triclinic C$_{13}$H$_{18}$O$_2$ (space group P$\bar{1}$) / r²SCAN+rVV10 / hole effective mass at 4° from the a axis: 10 mₑ / hole effective mass at 19° from the normal to the ab plane: 20 mₑ
monoclinic RaLaBr$_5$ (space group C2/c) / r²SCAN+rVV10 / hole effective mass at 7° from the a axis: 0.71 mₑ / hole effective mass at 7° from the normal to the ab plane: 1.5 mₑ / b-axis hole mass m$_h$,b: 3.6 mₑ
Zn2PtBr8 (space group C2/m) / r²SCAN+rVV10 / b-axis hole mass m$_h$,b: 0.83 mₑ / hole effective mass at 32° from the normal to the ab plane: 2.8 mₑ / hole effective mass along a direction 7° from [10$\bar{1}$]: 4.9 mₑ
monoclinic CsK$_2$AlO$_3$ (space group C2/m) / r²SCAN / hole effective mass along a direction 8° from [101]: 4.2 mₑ / b-axis hole mass m$_h$,b: 4.2 mₑ / hole effective mass along a direction 7° from [10$\bar{1}$]: 10 mₑ
orthorhombic LiLa$_4$AuO$_8$ (space group Cmmm) / r²SCAN / c-axis hole effective mass: 2.9 mₑ / hole effective mass along [100]: 3.0 mₑ
monoclinic Ba$_2$MnNbO$_6$ (space group C2/c) / r²SCAN+U / hole effective mass along a direction 4° from [101]: 0.95 mₑ / b-axis hole mass m$_h$,b: 1.2 mₑ / hole effective mass along a direction 4° from [10$\bar{1}$]: 1.5 mₑ
monoclinic NaMn(SeO$_4$)$_2$ (space group C2/m) / r²SCAN / hole effective mass at 12 degrees from the crystallographic c direction: 20 mₑ / b-axis hole mass m$_h$,b: 35 mₑ
rhombohedral K$_3$Pu$_3$TeS$_8$ (space group R$\bar{3}$m) / r²SCAN+rVV10 / valence-band hole effective mass within the ab plane: 47 mₑ